crystal	case	functional	remark	isotropic ⁶⁹Ga hyperfine coupling [MHz]	principal ⁶⁹Ga hyperfine value (smallest in size) [MHz]	principal ⁶⁹Ga hyperfine value (middle in size) [MHz]	principal ⁶⁹Ga hyperfine value (largest in size) [MHz]
amorphous Ga2O3 (a-Ga2O3)	Ga atom (neighbours O at 1.83, 1.83, 1.86 and 1.88 Å; nearest metal Ga at 2.82 Å; 4.97 Å from the defect) at an O vacancy holding one H (charge 0; as H on metal; the missing O was bonded to 3 Ga; nearest metals Ga at 1.9 Å, Ga at 2.1 Å, Ga at 2.3 Å, Ga at 3.1 Å and Ga at 3.1 Å)	r²SCAN	not checked against measurements; a learned potential made the glass; this method's Ga and In couplings were 30 to 70% too small in two measured radicals; the isotropic part lacks core polarization; this form is never the stable one in HSE06	116	112	113	123